At the r²SCAN shifted to the HSE06 gap level, Ba3CdRuO6 in R-3c, rhombohedral shows a refractive index n (λ → ∞) of 2.22, a high-frequency dielectric constant of 4.91, a refractive index at 589 nm of 2.88, a birefringence Δn at long wavelengths of 0.293, a birefringence Δn at 589 nm of 1.367 and a threshold energy for direct absorption of 1 per micrometer of 1.90 eV.
According to r²SCAN+U shifted to the HSE06 gap, Ag2FeSbO6 in P21/c, monoclinic has a refractive index n (λ → ∞) of 2.79, a high-frequency dielectric constant of 7.76, a refractive index at 589 nm of 2.91, a birefringence Δn at long wavelengths of 0.816, a birefringence Δn at 589 nm of 0.649 and a threshold energy for direct absorption of 1 per micrometer of 1.67 eV.